Calculated properties

Li2AgAsS4 (I-42m) / PBEsol / formation energy: -0.58 eV/atom
PdAgZn2 (P4/mmm) / PET-MAD-S 1.6 (machine-learned potential) / formation energy: -0.31 eV/atom
monoclinic Hf3 N4 Ti2 Zr1 (Cm) / PBEsol / formation energy: -1.67 eV/atom
hexagonal Co1 In8 (P-62m) / PBEsol / formation energy: 0.03 eV/atom
CaGa2Al2 (P4/nmm) / HSE06 (remark: doubtful: it includes the strain energy of another functional's geometry) / formation energy: -0.34 eV/atom
monoclinic La3 Pd1 Zn1 (C2/m) / SevenNet-l3i5 (machine-learned potential) / formation energy: -0.44 eV/atom
CrFePd2Pt4 (P4/mmm) / r2SCAN / formation energy: -0.27 eV/atom
monoclinic C1 I6 Si2 Y6 (C2/m) / r2SCAN+D3(BJ) / formation energy: -1.45 eV/atom